Calculated properties

Compound, Space group, System, lab value, Theory, Remark, Result
rhombohedral Ni3Mg2B, "R-3m, #166", "neutral Ni-on-Mg antisite defect (Ni_Mg), 24-atom cell, μi = μi(pure element)", -, r2SCAN-L, doubtful: it includes the strain energy of another functional's geometry, defect formation enthalpy ΔHf 0.69 eV
tetragonal SnHf2Sb3, "P-4m2, #115", "neutral vacant Sb site (Va_Sb) (8-fold site), 24-atom cell, μi = μi(pure element)", -, DFT (PBEsol), -, defect formation enthalpy ΔHf 0.68 eV
enargite (Cu3AsS4), -, "Sn atom occupying a Cu lattice site (Sn_Cu) (site 2 of 2), sublattice concentration 1/12", -, SOGGA, -, DOS within ~0.4 eV of EF 0.426 states/eV per atom
tetragonal SnY5S4, "I4/m, #87", -, -, WC, -, DOS within ~0.2 eV of EF 0.412 states/eV per atom
Cu2CdSiS3Se, Cm, -, -, r2SCAN+D3(BJ)-ATM, -, "theoretical direct gap Eg,dir 1.299 eV"
(101)-oriented tetragonal Ga2Zr2Hf surface, "P4/mbm, #127", film thickness 11.5 Å, -, DFT (PBEsol), -, E_vac − EF 3.76 eV
trigonal Hf2YBa3O9, "P-3m1, #164", -, -, DFT (PBEsol), -, elastic tensor component C33 219.5 GPa; elastic tensor component C44 92.80 GPa; Poisson's ratio (Voigt–Reuss–Hill average) 0.267
tetragonal AgFeSc2, "P4/mmm, #123", "neutral native Ag interstitial (Ag_i), 32-atom supercell", -, r2SCAN meta-GGA, -, DOS within ~0.4 eV of EF 0.457 states/eV per atom
triclinic MnCsTe2, "P-1, #2", -, -, PBE0, -, theoretical max. energy gap near EF 0.726 eV; theoretical electronic gap between occupied and empty levels 0.677 eV; largest on-site spin moment 4.288 μB
GaBSi4P2, I-4, -, -, HSE06 hybrid DFT, -, theoretical E_gap 0.86 eV
tetragonal Al2CuCo3, "P4mm, #99", -, -, DFT (PBEsol), -, DOS within ~0.2 eV of EF 0.689 states/eV per atom; near-EF spin polarization -31.84 %; Hill shear modulus 86.92 GPa; Hill-averaged Young's modulus 225.2 GPa; elastic tensor component C11 254.2 GPa; elastic tensor component C12 137.6 GPa
(110)-oriented cubic InRhZrMg surface, "F-43m, #216", film thickness 11.6 Å, -, HSE06 hybrid DFT, -, E_vac − EF 3.83 eV
orthorhombic Sb2S3, -, "ultrathin sheet, number of layers: 1", "bulk Sb2S3 (Pnma): smallest direct gap = 1.72 eV (single crystal, direct, optical absorption)", GLLB-SC, -, "theoretical direct gap Eg,dir 2.603 eV"
fergusonite NbYO4, -, "La atom occupying a Nb lattice site (La_Nb), sublattice concentration 1/4", -, AM05, -, net magnetic moment of the simulation cell (spin only) 2 μB; largest on-site spin moment 0.435 μB
Mg6ZrO8, Fm-3m, "P substituting for O (5-fold site), 1 in 32", -, HSE06 hybrid DFT, -, theoretical max. energy gap near EF 2.304 eV; theoretical electronic gap between occupied and empty levels 1.868 eV; net magnetic moment of the simulation cell (spin only) 1 μB; largest on-site spin moment 0.521 μB
trigonal InSb5Te9, "P3m1, #156", "neutral vacant Sb site (Va_Sb) (site 4 of 5), 45-atom cell, μi = μi(pure element)", -, rVV10, -, defect formation enthalpy ΔHf 1.72 eV